compound	symmetry	functional	mean Bader charge (Sr) [e]	mean Bader charge (Ta) [e]	mean Bader charge (F) [e]
orthorhombic SrTa2F11	#72	r²SCAN	1.78	3.09	-0.72